Relaxed structures from a DFT study of these cases:
- a 2-atom Mn cluster on bare RuO2(110)
- a single Mn adatom on bare RuO2(110)
- a 3-atom Mn cluster on bare RuO2(110)
- a 4-atom Mn cluster on bare RuO2(110)
- a 5-atom Mn cluster on bare RuO2(110)
- a 6-atom Mn cluster on bare RuO2(110)

They can include metastable forms and reference structures, such as a clean host or a free molecule. Learned potentials proposed many of the starting structures, and made any amorphous part.

A slab (Mn5O72Ru36, net moment 11.6 μB), relaxed in PBEsol with the first 36 atoms held:
113
Lattice="11.253 0 0 -4.1649 10.4539 0 0 0 27.3" pbc="T T F"
O 0 0 2
O 8.684 1.742 2
O 6.114 3.484 2
O 3.544 5.227 2
O 0.975 6.969 2
O -1.595 8.711 2
O 2.367 0.725 3.229
Ru 4.342 0.871 3.229
Ru 9.968 0.871 3.229
O 6.316 1.017 3.229
O -0.202 2.467 3.229
Ru 1.772 2.613 3.229
Ru 7.399 2.613 3.229
O 3.747 2.759 3.229
O 8.481 4.21 3.229
Ru -0.797 4.356 3.229
Ru 4.829 4.356 3.229
O 1.177 4.502 3.229
O 5.912 5.952 3.229
Ru 2.259 6.098 3.229
Ru 7.886 6.098 3.229
O -1.393 6.244 3.229
O 3.342 7.694 3.229
Ru -0.31 7.84 3.229
Ru 5.316 7.84 3.229
O 7.291 7.986 3.229
O 0.772 9.437 3.229
Ru -2.88 9.582 3.229
Ru 2.747 9.582 3.229
O 4.721 9.728 3.229
O 0 0 4.457
O 8.684 1.742 4.457
O 6.114 3.484 4.457
O 3.544 5.227 4.457
O 0.975 6.969 4.457
O -1.595 8.711 4.457
O 4.334 0.876 5.113
O 1.772 2.613 5.121
O -0.789 4.35 5.113
O 7.896 6.091 5.109
O 5.316 7.84 5.107
O 2.737 9.589 5.109
Ru 5.621 0.004 6.325
Ru 3.055 1.744 6.34
Ru 0.49 3.483 6.34
Ru -2.076 5.223 6.325
Ru 6.607 6.965 6.313
Ru 4.026 8.715 6.313
Ru 0.003 0.003 6.367
O 1.975 0.136 6.37
O 6.715 1.601 6.38
Ru 8.681 1.747 6.398
O -0.604 1.885 6.371
O 4.149 3.342 6.37
Ru 6.116 3.48 6.398
O 8.082 3.625 6.379
O 1.57 5.091 6.371
Ru 3.542 5.223 6.367
O 5.512 5.361 6.372
O -0.997 6.831 6.379
Ru 0.97 6.969 6.398
O 2.94 7.104 6.372
O 7.692 8.576 6.373
Ru -1.59 8.711 6.398
O 0.377 8.85 6.38
O 5.12 10.32 6.372
O 7.894 6.093 7.53
O 5.316 7.84 7.498
O 2.739 9.588 7.53
O 4.337 0.874 7.564
O 1.772 2.613 7.583
O -0.793 4.353 7.564
O 0.059 0.086 8.275
O 3.486 5.14 8.275
O 8.672 1.788 8.354
O 6.125 3.438 8.354
O 0.927 6.963 8.354
O -1.548 8.718 8.354
O 5.927 5.946 9.333
O 3.33 7.706 9.333
O 7.302 7.974 9.333
O 4.706 9.734 9.333
Ru 4.332 0.877 9.438
Ru -0.788 4.349 9.438
Ru 5.316 7.84 9.436
Ru 10.006 0.919 9.495
Ru 1.772 2.613 9.471
Ru 4.791 4.308 9.496
Ru 2.229 6.045 9.495
Ru 7.94 6.061 9.465
Ru -2.849 9.636 9.496
Ru 2.692 9.619 9.465
O 2.376 0.754 9.629
O 6.275 1.025 9.647
O -0.178 2.486 9.629
Ru 7.399 2.613 9.646
O 3.722 2.741 9.629
O 8.523 4.201 9.647
O 1.169 4.472 9.629
O -1.37 6.208 9.646
Ru -0.31 7.84 9.646
O 0.75 9.472 9.647
O 8.617 1.469 10.808
O 6.18 3.757 10.809
O 1.204 7.131 10.808
O -1.824 8.549 10.808
O 3.734 5.506 10.921
O 6.899 10.174 10.921
Mn 5.791 5.724 11.201
Mn 3.179 7.495 11.201
Mn 7.456 8.182 11.201
Mn 4.845 9.954 11.201
Mn 5.316 7.84 12.534

A slab (Mn5O72Ru36, net moment 1.1 μB), relaxed in PBEsol with the first 36 atoms held:
113
Lattice="11.253 0 0 -4.1649 10.4539 0 0 0 27.3" pbc="T T F"
O 0 0 2
O 8.684 1.742 2
O 6.114 3.484 2
O 3.544 5.227 2
O 0.975 6.969 2
O -1.595 8.711 2
O 2.367 0.725 3.229
Ru 4.342 0.871 3.229
Ru 9.968 0.871 3.229
O 6.316 1.017 3.229
O -0.202 2.467 3.229
Ru 1.772 2.613 3.229
Ru 7.399 2.613 3.229
O 3.747 2.759 3.229
O 8.481 4.21 3.229
Ru -0.797 4.356 3.229
Ru 4.829 4.356 3.229
O 1.177 4.502 3.229
O 5.912 5.952 3.229
Ru 2.259 6.098 3.229
Ru 7.886 6.098 3.229
O -1.393 6.244 3.229
O 3.342 7.694 3.229
Ru -0.31 7.84 3.229
Ru 5.316 7.84 3.229
O 7.291 7.986 3.229
O 0.772 9.437 3.229
Ru -2.88 9.582 3.229
Ru 2.747 9.582 3.229
O 4.721 9.728 3.229
O 0 0 4.457
O 8.684 1.742 4.457
O 6.114 3.484 4.457
O 3.544 5.227 4.457
O 0.975 6.969 4.457
O -1.595 8.711 4.457
O 4.341 0.862 5.12
O 1.78 2.598 5.111
O -0.783 4.342 5.101
O 7.881 6.102 5.095
O 5.295 7.85 5.108
O 2.736 9.586 5.116
Ru 3.062 1.737 6.337
Ru 0.496 3.477 6.318
Ru -2.076 5.225 6.286
Ru 6.583 6.981 6.301
Ru 4.023 8.714 6.335
Ru 1.46 10.452 6.34
O 1.968 0.134 6.388
O 6.716 1.597 6.355
Ru 8.683 1.738 6.393
O -0.6 1.878 6.394
O 4.141 3.343 6.361
Ru 6.114 3.479 6.365
O 8.084 3.616 6.366
O 1.574 5.085 6.378
Ru 3.542 5.221 6.399
O 5.509 5.361 6.371
O -0.991 6.831 6.363
Ru 0.976 6.966 6.41
O 2.943 7.102 6.392
O 7.686 8.574 6.371
Ru -1.593 8.71 6.382
O 0.377 8.845 6.386
O 5.118 10.311 6.376
Ru 7.089 10.449 6.411
O -0.786 4.366 7.501
O 7.878 6.094 7.451
O 5.279 7.848 7.541
O 4.348 0.865 7.578
O 1.785 2.604 7.56
O 2.747 9.586 7.576
O 8.644 1.666 8.336
O 6.05 3.364 8.267
O -1.574 8.732 8.305
O 3.504 5.185 8.352
O 1.002 6.964 8.362
O 7.058 10.448 8.372
O 8.495 4.129 9.294
O 5.922 5.888 9.332
O -1.373 6.182 9.331
Ru 1.811 2.574 9.437
Ru -0.728 4.275 9.445
Ru 7.92 5.997 9.355
O 7.307 7.926 9.362
Ru 4.339 0.813 9.463
Ru 7.332 2.532 9.493
Ru 4.803 4.257 9.49
Ru -0.318 7.832 9.545
Ru 5.314 7.768 9.532
Ru 2.704 9.521 9.46
Ru -2.842 9.591 9.512
O 2.396 0.707 9.613
Ru 9.972 0.93 9.606
O -0.146 2.465 9.588
O 3.754 2.681 9.627
O 1.218 4.428 9.627
Ru 2.271 6.064 9.636
O 0.762 9.404 9.604
O 6.28 0.947 9.663
O 3.332 7.681 9.652
O 4.66 9.711 9.79
O 8.745 2.004 10.819
O 3.762 5.326 10.793
O 0.78 6.742 10.837
O 0.091 0.104 10.873
O 6.389 3.828 11.006
Mn 7.714 7.712 11.109
Mn 8.414 3.927 11.228
Mn 5.732 5.712 11.246
Mn -1.037 6.123 11.24
O -1.772 7.939 11.292
Mn 5.87 9.397 11.31

A slab (Mn5O72Ru36, net moment 0.6 μB), relaxed in PBEsol with the first 36 atoms held:
113
Lattice="11.253 0 0 -4.1649 10.4539 0 0 0 27.3" pbc="T T F"
O 0 0 2
O 8.684 1.742 2
O 6.114 3.484 2
O 3.544 5.227 2
O 0.975 6.969 2
O -1.595 8.711 2
O 2.367 0.725 3.229
Ru 4.342 0.871 3.229
Ru 9.968 0.871 3.229
O 6.316 1.017 3.229
O -0.202 2.467 3.229
Ru 1.772 2.613 3.229
Ru 7.399 2.613 3.229
O 3.747 2.759 3.229
O 8.481 4.21 3.229
Ru -0.797 4.356 3.229
Ru 4.829 4.356 3.229
O 1.177 4.502 3.229
O 5.912 5.952 3.229
Ru 2.259 6.098 3.229
Ru 7.886 6.098 3.229
O -1.393 6.244 3.229
O 3.342 7.694 3.229
Ru -0.31 7.84 3.229
Ru 5.316 7.84 3.229
O 7.291 7.986 3.229
O 0.772 9.437 3.229
Ru -2.88 9.582 3.229
Ru 2.747 9.582 3.229
O 4.721 9.728 3.229
O 0 0 4.457
O 8.684 1.742 4.457
O 6.114 3.484 4.457
O 3.544 5.227 4.457
O 0.975 6.969 4.457
O -1.595 8.711 4.457
O 4.349 0.865 5.112
O 1.782 2.596 5.107
O -0.795 4.342 5.098
O 7.873 6.098 5.098
O 5.301 7.853 5.103
O 2.742 9.587 5.112
Ru 3.06 1.736 6.324
Ru 0.493 3.467 6.305
Ru 9.169 5.218 6.289
Ru 6.589 6.974 6.296
Ru 4.023 8.72 6.324
Ru 1.46 10.449 6.33
O 1.972 0.131 6.387
O 6.708 1.603 6.376
Ru 8.677 1.74 6.397
O -0.605 1.873 6.381
O 4.14 3.348 6.377
Ru 6.108 3.482 6.406
O 8.078 3.618 6.375
O 1.575 5.081 6.361
Ru 3.542 5.227 6.4
O 5.512 5.364 6.376
O -0.994 6.823 6.358
Ru 0.973 6.959 6.38
O 2.941 7.107 6.371
O 7.691 8.569 6.376
Ru -1.592 8.704 6.407
O 0.374 8.843 6.378
O 5.121 10.316 6.384
Ru -4.161 10.448 6.412
O 1.785 2.607 7.529
O -0.787 4.35 7.484
O 7.888 6.12 7.47
O 5.302 7.857 7.533
O 4.353 0.873 7.561
O 2.747 9.591 7.567
O 8.636 1.695 8.336
O 6.071 3.468 8.343
O 3.559 5.237 8.339
O 1.001 6.981 8.29
O -1.581 8.717 8.356
O -4.147 10.422 8.357
O 8.46 4.251 9.332
Ru 4.363 0.845 9.434
O -0.169 2.457 9.395
Ru -0.804 4.356 9.439
O -1.413 6.247 9.376
Ru 7.803 6.207 9.396
Ru 5.259 7.882 9.405
Ru 2.73 9.601 9.448
Ru 9.96 0.844 9.54
Ru 1.848 2.579 9.484
Ru 7.36 2.594 9.55
O 1.206 4.475 9.489
Ru -0.263 7.837 9.542
O 2.436 0.691 9.592
Ru 4.799 4.374 9.622
O 5.846 6.034 9.559
Ru 2.285 6.138 9.556
O 3.315 7.749 9.571
O 7.214 8.025 9.605
O 0.791 9.433 9.608
Ru -2.849 9.557 9.612
O 4.689 9.743 9.616
O 6.306 0.998 9.699
O 3.766 2.716 9.658
O 3.467 5.189 10.702
O 0.118 0.147 10.843
O -1.689 8.41 10.819
O 8.869 1.974 10.873
O 0.798 6.693 10.931
O 6.117 3.603 10.965
Mn 7.668 4.5 10.97
Mn 0.303 1.945 11.294
Mn 0.641 4.854 11.35
Mn -1.642 6.498 11.325
Mn 9.57 3.51 11.619

A slab (Mn5O72Ru36, net moment 5.8 μB), relaxed in PBEsol with the first 36 atoms held:
113
Lattice="11.253 0 0 -4.1649 10.4539 0 0 0 27.3" pbc="T T F"
O 0 0 2
O 8.684 1.742 2
O 6.114 3.484 2
O 3.544 5.227 2
O 0.975 6.969 2
O -1.595 8.711 2
O 2.367 0.725 3.229
Ru 4.342 0.871 3.229
Ru 9.968 0.871 3.229
O 6.316 1.017 3.229
O -0.202 2.467 3.229
Ru 1.772 2.613 3.229
Ru 7.399 2.613 3.229
O 3.747 2.759 3.229
O 8.481 4.21 3.229
Ru -0.797 4.356 3.229
Ru 4.829 4.356 3.229
O 1.177 4.502 3.229
O 5.912 5.952 3.229
Ru 2.259 6.098 3.229
Ru 7.886 6.098 3.229
O -1.393 6.244 3.229
O 3.342 7.694 3.229
Ru -0.31 7.84 3.229
Ru 5.316 7.84 3.229
O 7.291 7.986 3.229
O 0.772 9.437 3.229
Ru -2.88 9.582 3.229
Ru 2.747 9.582 3.229
O 4.721 9.728 3.229
O 0 0 4.457
O 8.684 1.742 4.457
O 6.114 3.484 4.457
O 3.544 5.227 4.457
O 0.975 6.969 4.457
O -1.595 8.711 4.457
O 4.355 0.867 5.118
O 1.793 2.605 5.105
O -0.792 4.356 5.093
O 7.871 6.114 5.094
O 5.307 7.853 5.11
O 2.745 9.589 5.116
Ru 5.629 0.002 6.337
Ru 3.069 1.738 6.329
Ru 0.502 3.476 6.291
Ru 9.166 5.233 6.276
Ru 6.591 6.983 6.309
Ru 4.029 8.72 6.328
Ru 0.005 0.003 6.394
O 1.974 0.137 6.381
O 6.718 1.61 6.381
Ru 8.686 1.745 6.398
O -0.596 1.879 6.365
O 4.147 3.351 6.388
Ru 6.12 3.49 6.4
O 8.086 3.625 6.36
O 1.582 5.087 6.374
Ru 3.547 5.231 6.395
O 5.515 5.369 6.372
O -0.988 6.83 6.37
Ru 0.98 6.971 6.402
O 2.946 7.113 6.375
O 7.695 8.579 6.38
Ru -1.587 8.709 6.403
O 0.378 8.848 6.378
O 5.122 10.32 6.382
O 1.781 2.582 7.525
O -0.809 4.349 7.451
O 7.877 6.114 7.494
O 4.348 0.868 7.577
O 5.307 7.854 7.554
O 2.751 9.588 7.564
O 8.665 1.743 8.33
O 6.129 3.469 8.338
O 3.58 5.266 8.322
O 0.981 7.009 8.337
O -1.553 8.731 8.345
O 7.09 10.432 8.323
O -0.254 2.533 9.342
O 1.123 4.565 9.271
Ru -0.907 4.47 9.363
Ru 7.844 6.152 9.353
Ru 5.296 7.88 9.437
Ru 2.749 9.599 9.435
Ru 9.944 0.835 9.527
Ru 4.39 0.862 9.472
Ru 1.727 2.688 9.483
O 8.427 4.297 9.543
O 5.919 6.028 9.52
O -1.47 6.297 9.539
O 7.248 7.994 9.507
O 6.343 1.003 9.606
Ru 7.405 2.647 9.615
Ru 4.893 4.415 9.572
Ru 2.297 6.152 9.551
Ru -0.307 7.844 9.623
O 0.817 9.443 9.628
Ru -2.877 9.537 9.576
O 4.699 9.729 9.635
O 2.396 0.76 9.71
O 3.764 2.755 9.654
O 3.354 7.743 9.655
O 6.12 3.495 10.707
O -1.588 8.719 10.703
O 0.05 0.03 10.861
O 8.856 2.009 10.863
O 3.641 5.327 10.895
O 0.818 6.699 10.855
Mn -0.709 2.701 11.09
Mn 0.824 4.823 11.089
Mn 3.131 3.64 11.292
Mn 1.36 1.199 11.377
Mn 1.255 3.238 12.72

A slab (Mn5O72Ru36, net moment 0.7 μB), relaxed in PBEsol with the first 36 atoms held:
113
Lattice="11.253 0 0 -4.1649 10.4539 0 0 0 27.3" pbc="T T F"
O 0 0 2
O 8.684 1.742 2
O 6.114 3.484 2
O 3.544 5.227 2
O 0.975 6.969 2
O -1.595 8.711 2
O 2.367 0.725 3.229
Ru 4.342 0.871 3.229
Ru 9.968 0.871 3.229
O 6.316 1.017 3.229
O -0.202 2.467 3.229
Ru 1.772 2.613 3.229
Ru 7.399 2.613 3.229
O 3.747 2.759 3.229
O 8.481 4.21 3.229
Ru -0.797 4.356 3.229
Ru 4.829 4.356 3.229
O 1.177 4.502 3.229
O 5.912 5.952 3.229
Ru 2.259 6.098 3.229
Ru 7.886 6.098 3.229
O -1.393 6.244 3.229
O 3.342 7.694 3.229
Ru -0.31 7.84 3.229
Ru 5.316 7.84 3.229
O 7.291 7.986 3.229
O 0.772 9.437 3.229
Ru -2.88 9.582 3.229
Ru 2.747 9.582 3.229
O 4.721 9.728 3.229
O 0 0 4.457
O 8.684 1.742 4.457
O 6.114 3.484 4.457
O 3.544 5.227 4.457
O 0.975 6.969 4.457
O -1.595 8.711 4.457
O 4.332 0.882 5.117
O 1.778 2.613 5.115
O -0.783 4.351 5.109
O 7.905 6.09 5.094
O 5.314 7.847 5.093
O 2.73 9.598 5.106
Ru 5.617 0.008 6.329
Ru 3.058 1.744 6.336
Ru 0.496 3.484 6.328
Ru -2.066 5.222 6.309
Ru 6.607 6.967 6.276
Ru 4.017 8.721 6.292
Ru -0.001 0.005 6.402
O 1.966 0.14 6.378
O 6.717 1.607 6.386
Ru 8.685 1.745 6.395
O -0.597 1.883 6.374
O 4.148 3.351 6.38
Ru 6.115 3.492 6.399
O 8.086 3.625 6.369
O 1.578 5.092 6.379
Ru 3.545 5.23 6.398
O 5.514 5.368 6.358
O -0.992 6.837 6.377
Ru 0.975 6.973 6.394
O 2.94 7.11 6.363
O 7.685 8.578 6.369
Ru -1.6 8.716 6.404
O 0.371 8.852 6.379
O 5.114 10.32 6.374
O 7.903 6.096 7.493
O 5.314 7.827 7.452
O 2.713 9.579 7.527
O 4.336 0.875 7.576
O 1.775 2.619 7.564
O -0.781 4.352 7.555
O 0.039 0.018 8.336
O 8.707 1.793 8.323
O 6.096 3.496 8.336
O 3.552 5.209 8.329
O 0.955 6.963 8.323
O -1.594 8.758 8.345
O 3.422 7.671 9.344
O 4.802 9.703 9.275
Ru 1.787 2.622 9.435
Ru -0.753 4.352 9.437
Ru 7.952 6.079 9.352
Ru 5.464 7.781 9.365
Ru 4.317 0.913 9.47
Ru 10.007 0.926 9.55
O 8.55 4.245 9.521
O 6.013 5.936 9.545
Ru 2.235 6.062 9.528
O -1.368 6.209 9.508
O 7.369 7.934 9.539
Ru 2.835 9.57 9.486
O 2.357 0.769 9.63
Ru 7.429 2.696 9.57
O 3.725 2.78 9.606
Ru 4.858 4.375 9.615
O 1.186 4.481 9.638
Ru -0.352 7.827 9.576
Ru -2.878 9.587 9.625
O 6.307 1.033 9.654
O -0.162 2.496 9.654
O 0.796 9.478 9.712
O 6.121 3.497 10.705
O -1.589 8.721 10.703
O 8.734 1.861 10.889
O 3.729 5.483 10.861
O 0.986 7.026 10.863
O 6.89 10.203 10.851
Mn 3.75 7.309 11.094
Mn 5.143 9.514 11.099
Mn 7.364 0.761 11.301
Mn 1.592 8.674 11.377
Mn 3.509 9.331 12.737

A slab (Mn5O72Ru36, net moment 5.7 μB), relaxed in PBEsol with the first 36 atoms held:
113
Lattice="11.253 0 0 -4.1649 10.4539 0 0 0 27.3" pbc="T T F"
O 0 0 2
O 8.684 1.742 2
O 6.114 3.484 2
O 3.544 5.227 2
O 0.975 6.969 2
O -1.595 8.711 2
O 2.367 0.725 3.229
Ru 4.342 0.871 3.229
Ru 9.968 0.871 3.229
O 6.316 1.017 3.229
O -0.202 2.467 3.229
Ru 1.772 2.613 3.229
Ru 7.399 2.613 3.229
O 3.747 2.759 3.229
O 8.481 4.21 3.229
Ru -0.797 4.356 3.229
Ru 4.829 4.356 3.229
O 1.177 4.502 3.229
O 5.912 5.952 3.229
Ru 2.259 6.098 3.229
Ru 7.886 6.098 3.229
O -1.393 6.244 3.229
O 3.342 7.694 3.229
Ru -0.31 7.84 3.229
Ru 5.316 7.84 3.229
O 7.291 7.986 3.229
O 0.772 9.437 3.229
Ru -2.88 9.582 3.229
Ru 2.747 9.582 3.229
O 4.721 9.728 3.229
O 0 0 4.457
O 8.684 1.742 4.457
O 6.114 3.484 4.457
O 3.544 5.227 4.457
O 0.975 6.969 4.457
O -1.595 8.711 4.457
O 4.357 0.874 5.11
O 1.775 2.624 5.108
O -0.802 4.37 5.111
O 7.889 6.107 5.113
O 5.32 7.847 5.114
O 2.758 9.589 5.116
Ru 5.637 0.013 6.334
Ru 3.07 1.743 6.314
Ru 0.491 3.503 6.32
Ru -2.082 5.233 6.331
O 5.523 5.372 6.344
Ru 6.609 6.981 6.33
Ru 4.035 8.72 6.333
Ru -0.001 0.014 6.381
O 1.973 0.14 6.368
O 6.717 1.617 6.387
Ru 8.687 1.754 6.412
O -0.595 1.893 6.367
O 4.15 3.352 6.359
Ru 6.113 3.499 6.377
O 8.086 3.63 6.381
O 1.584 5.098 6.379
Ru 3.561 5.231 6.365
O -0.988 6.834 6.373
Ru 0.983 6.979 6.403
O 2.949 7.116 6.377
O 7.697 8.584 6.389
Ru -1.581 8.717 6.392
O 0.381 8.86 6.368
O 5.117 10.324 6.369
O 4.34 0.858 7.537
O 1.765 2.598 7.505
O -0.808 4.344 7.553
O 7.872 6.09 7.562
O 5.311 7.827 7.557
O 2.74 9.581 7.564
O 11.2 0.006 8.299
O 8.709 1.716 8.341
O 6.135 3.52 8.307
O 3.575 5.27 8.286
O 0.949 7.011 8.331
O -1.572 8.678 8.323
O 2.316 0.709 9.39
Ru 1.677 2.604 9.431
O 3.711 2.732 9.446
O 1.116 4.519 9.401
Ru 7.849 6.099 9.444
Ru 5.325 7.826 9.437
Ru 4.314 0.807 9.518
O 6.294 0.991 9.499
Ru 7.368 2.701 9.499
Ru -0.877 4.388 9.48
Ru 2.365 6.115 9.466
Ru -2.954 9.509 9.473
Ru 2.775 9.535 9.501
Ru 9.991 0.85 9.61
O -0.25 2.507 9.619
Ru 4.808 4.38 9.557
O -1.458 6.259 9.583
Ru -0.314 7.838 9.602
O 7.26 7.947 9.561
O 0.813 9.407 9.632
O 4.748 9.684 9.6
O 8.461 4.247 9.668
O 5.883 5.935 9.654
O 3.381 7.706 9.672
O 0.184 0.116 10.767
O 8.587 1.649 10.824
O 0.91 6.739 10.823
O -1.571 8.876 10.794
Mn 6.927 1.055 11.21
Mn 3.196 3.341 11.164
Mn 1.173 4.965 11.17
Mn 2.337 0.287 11.254
Mn 4.381 1.462 11.978
O 2.166 4.065 12.364
O 5.919 0.91 12.631

A slab (Mn5O72Ru36, net moment 2.8 μB), relaxed in r2SCAN+rVV10 with the first 36 atoms held:
113
Lattice="11.253 0 0 -4.1649 10.4539 0 0 0 27.3" pbc="T T F"
O 0 0 2
O 8.684 1.742 2
O 6.114 3.484 2
O 3.544 5.227 2
O 0.975 6.969 2
O -1.595 8.711 2
O 2.367 0.725 3.229
Ru 4.342 0.871 3.229
Ru 9.968 0.871 3.229
O 6.316 1.017 3.229
O -0.202 2.467 3.229
Ru 1.772 2.613 3.229
Ru 7.399 2.613 3.229
O 3.747 2.759 3.229
O 8.481 4.21 3.229
Ru -0.797 4.356 3.229
Ru 4.829 4.356 3.229
O 1.177 4.502 3.229
O 5.912 5.952 3.229
Ru 2.259 6.098 3.229
Ru 7.886 6.098 3.229
O -1.393 6.244 3.229
O 3.342 7.694 3.229
Ru -0.31 7.84 3.229
Ru 5.316 7.84 3.229
O 7.291 7.986 3.229
O 0.772 9.437 3.229
Ru -2.88 9.582 3.229
Ru 2.747 9.582 3.229
O 4.721 9.728 3.229
O 0 0 4.457
O 8.684 1.742 4.457
O 6.114 3.484 4.457
O 3.544 5.227 4.457
O 0.975 6.969 4.457
O -1.595 8.711 4.457
O 4.333 0.852 5.106
O 1.764 2.591 5.104
O -0.792 4.339 5.1
O 7.88 6.09 5.093
O 5.294 7.841 5.097
O 2.73 9.566 5.104
Ru 3.048 1.725 6.335
Ru 0.479 3.478 6.335
Ru -2.077 5.223 6.314
Ru 6.584 6.978 6.312
Ru 4.033 8.702 6.336
Ru 1.455 10.438 6.339
O 1.961 0.134 6.409
O 6.7 1.58 6.359
Ru 8.67 1.732 6.416
O -0.609 1.882 6.411
O 4.129 3.322 6.364
Ru 6.108 3.472 6.388
O 8.082 3.623 6.387
O 1.567 5.066 6.377
Ru 3.541 5.21 6.417
O 5.515 5.363 6.382
O -1 6.816 6.37
Ru 0.975 6.951 6.43
O 2.952 7.1 6.41
O 7.673 8.564 6.365
Ru -1.605 8.699 6.415
O 0.376 8.841 6.413
O 5.102 10.301 6.374
Ru 7.071 10.445 6.433
O 7.883 6.12 7.493
O 4.336 0.853 7.59
O 1.765 2.587 7.579
O -0.807 4.347 7.551
O 5.319 7.854 7.555
O 2.748 9.577 7.598
O 6.06 3.365 8.295
O -1.623 8.685 8.348
O 8.619 1.661 8.367
O 3.501 5.139 8.359
O 0.976 6.9 8.374
O 7.018 10.409 8.388
Ru 4.312 0.788 9.447
Ru 1.783 2.534 9.44
O 8.466 4.134 9.433
O 5.881 5.865 9.394
Ru 7.868 5.987 9.386
Ru -0.763 4.239 9.492
O -1.404 6.165 9.494
Ru 5.229 7.747 9.523
Ru 2.698 9.514 9.454
O 2.354 0.648 9.633
O -0.172 2.394 9.603
Ru 7.318 2.528 9.568
Ru 4.796 4.244 9.554
O 1.203 4.387 9.641
O 3.288 7.634 9.64
Ru -0.33 7.79 9.579
O 7.252 7.896 9.589
O 0.743 9.37 9.623
Ru -2.908 9.551 9.605
O 6.253 0.935 9.733
Ru 9.932 0.893 9.653
O 3.734 2.659 9.696
Ru 2.256 6.015 9.657
O 4.632 9.709 9.911
O 8.71 1.996 10.909
O 3.72 5.278 10.874
O 0.853 6.789 10.901
O -1.736 8.47 10.914
O 7.023 10.348 10.934
O 6.282 3.773 10.999
Mn 8.356 3.938 11.463
Mn 5.613 5.756 11.486
Mn -0.716 5.872 11.525
Mn 8.051 7.363 11.506
Mn 5.777 9.063 11.569

A slab (Mn5O72Ru36, net moment 0.5 μB), relaxed in RPBE with the first 36 atoms held:
113
Lattice="11.253 0 0 -4.1649 10.4539 0 0 0 27.3" pbc="T T F"
O 0 0 2
O 8.684 1.742 2
O 6.114 3.484 2
O 3.544 5.227 2
O 0.975 6.969 2
O -1.595 8.711 2
O 2.367 0.725 3.229
Ru 4.342 0.871 3.229
Ru 9.968 0.871 3.229
O 6.316 1.017 3.229
O -0.202 2.467 3.229
Ru 1.772 2.613 3.229
Ru 7.399 2.613 3.229
O 3.747 2.759 3.229
O 8.481 4.21 3.229
Ru -0.797 4.356 3.229
Ru 4.829 4.356 3.229
O 1.177 4.502 3.229
O 5.912 5.952 3.229
Ru 2.259 6.098 3.229
Ru 7.886 6.098 3.229
O -1.393 6.244 3.229
O 3.342 7.694 3.229
Ru -0.31 7.84 3.229
Ru 5.316 7.84 3.229
O 7.291 7.986 3.229
O 0.772 9.437 3.229
Ru -2.88 9.582 3.229
Ru 2.747 9.582 3.229
O 4.721 9.728 3.229
O 0 0 4.457
O 8.684 1.742 4.457
O 6.114 3.484 4.457
O 3.544 5.227 4.457
O 0.975 6.969 4.457
O -1.595 8.711 4.457
O -0.786 4.344 5.143
O 7.882 6.101 5.14
O 5.298 7.848 5.15
O 4.34 0.861 5.158
O 1.777 2.6 5.151
O 2.74 9.581 5.157
O 6.711 1.595 6.422
Ru 3.061 1.735 6.415
O 4.14 3.338 6.429
Ru 0.489 3.481 6.405
Ru 6.113 3.479 6.428
O 8.085 3.622 6.433
Ru -2.074 5.223 6.377
O 5.512 5.366 6.436
O -0.993 6.825 6.432
Ru 6.583 6.985 6.393
O 7.685 8.573 6.436
Ru -1.592 8.708 6.449
Ru 4.03 8.706 6.426
O 0.38 8.848 6.449
O 5.112 10.31 6.444
Ru 1.462 10.45 6.416
O 1.97 0.136 6.457
Ru 8.679 1.738 6.46
O -0.6 1.881 6.461
O 1.573 5.082 6.454
Ru 3.544 5.22 6.47
Ru 0.974 6.967 6.483
O 2.945 7.104 6.467
Ru 7.086 10.45 6.474
O -0.785 4.352 7.638
O 7.879 6.107 7.586
O 4.348 0.862 7.702
O 1.784 2.604 7.682
O 5.288 7.859 7.683
O 2.75 9.585 7.703
O 6.067 3.392 8.377
O -1.571 8.729 8.419
O 8.644 1.688 8.454
O 3.525 5.185 8.467
O 0.99 6.975 8.481
O 7.044 10.451 8.471
O 8.495 4.146 9.537
Ru 7.923 6.016 9.514
Ru 4.346 0.821 9.615
Ru 1.813 2.579 9.591
O 5.931 5.9 9.567
O -1.368 6.186 9.572
O 7.321 7.944 9.604
Ru 2.705 9.539 9.612
Ru -2.837 9.583 9.642
Ru 7.336 2.566 9.661
Ru -0.742 4.289 9.658
Ru 4.833 4.275 9.658
Ru -0.328 7.815 9.749
O 2.385 0.703 9.776
Ru 9.962 0.925 9.751
O -0.149 2.452 9.754
O 3.766 2.698 9.804
O 1.215 4.438 9.806
Ru 2.275 6.07 9.794
O 3.332 7.69 9.824
Ru 5.32 7.784 9.759
O 0.756 9.396 9.806
O 6.289 0.97 9.853
O 4.663 9.723 10.014
O 8.728 1.961 11.035
O 3.737 5.298 11.015
O 0.831 6.781 11.06
O 7.067 10.413 11.07
O 6.409 3.903 11.408
Mn 7.775 7.674 11.474
Mn 8.413 3.879 11.601
Mn 5.645 5.735 11.636
Mn -0.93 6.08 11.703
O -1.679 7.878 11.738
Mn 5.751 9.263 11.756
